Computed values

At the r²SCAN+rVV10 level, a shorted parallel-plate capacitor made of (0001)-oriented WZ Al0.67Sc0.33N and (111)-oriented, titanium-terminated TiN electrodes (8 cation planes thick, ordered alloy with zigzag chains of the rarer cation, rock-salt TiN strained to fit the film, single domain, with Ga in place of all the outermost cations at its top interface, polarized away from the top interface, planes counted from the interface that the polarization points away from) (remark: not checked against measurements; the electrode is strained by up to 5.6%; an interface reacted) shows a mean cation Bader charge in cation plane 7 of 2.23 e and a mean cation Bader charge in cation plane 8 of 1.72 e.